Calculated properties

Compound, Space group, Case, Functional, Result
intermetallic Ba₂Zn₄In₃Sn, P4̄m2, "Au substituting for Zn (Au_{Zn}) (site 2 of 3), site fraction 1/16", r2SCAN+SOC, substitution energy -0.6 eV
RbK₃Na₂As₂ (rubidium potassium sodium arsenide), P3m1, -, r2SCAN+D4, calculated widest gap near the Fermi level 0.597 eV; calculated gap between filled and empty levels 0.597 eV
IrRhGe₄ (iridium rhodium germanide), Fddd, -, HSE06, density of states within about 0.4 eV of the Fermi level 0.316 states/eV per atom
HfTiSSe3, -, "neutral Ti-on-Hf antisite in a sheet, 36-atom cell, from the pure elements", PET-OMAD-S (machine-learned potential), defect formation energy 0.5 eV